Calculated properties

compound & symmetry & theory & result \\
\hline
Mg8AuGa2 & C2/m & DFT-r2SCAN & ρλ along the worst axis 16.4 ×10⁻¹⁶ Ω m² \\
CoNiPdPt & I-4m2 & DFT-r2SCAN & ρλ along the worst axis 9.29 ×10⁻¹⁶ Ω m²; degree of spin polarization of the current 52 % \\
InAg$_{2}$Y & #194 & DFT-r2SCAN & ρλ along the worst axis 18.0 ×10⁻¹⁶ Ω m² \\
TiHfN & #65 & DFT-r2SCAN & ρλ along the worst axis 26.5 ×10⁻¹⁶ Ω m² \\
Sc$_{2}$Y$_{2}$La & #127 & DFT-r2SCAN & ρλ along the worst axis 35.5 ×10⁻¹⁶ Ω m² \\
Zn$_{2}$Ag$_{2}$La$_{3}$Si$_{4}$ & #71 & DFT-r2SCAN & ρλ along the worst axis 54.2 ×10⁻¹⁶ Ω m² \\
Al$_{6}$Ni$_{6}$Sc & #71 & DFT-r2SCAN & ρλ along the worst axis 25.4 ×10⁻¹⁶ Ω m²; degree of spin polarization of the current 7 % \\
Pd$_{3}$Sr$_{2}$As$_{3}$ & #71 & DFT-r2SCAN & ρλ along the worst axis 42.7 ×10⁻¹⁶ Ω m² \\
Zr3VFe8 & R3m & DFT-r2SCAN & ρλ along the worst axis 22.0 ×10⁻¹⁶ Ω m²; degree of spin polarization of the current 47 % \\
Co2AlSi & P4/mmm & DFT-r2SCAN & ρλ along the worst axis 12.0 ×10⁻¹⁶ Ω m²; degree of spin polarization of the current 58 % \\
VCoNi & Cmcm & DFT-r2SCAN & ρλ along the worst axis 105 ×10⁻¹⁶ Ω m² \\
Fe$_{10}$LaSi$_{2}$ & #71 & DFT-r2SCAN & ρλ along the worst axis 23.6 ×10⁻¹⁶ Ω m²; degree of spin polarization of the current 57 % \\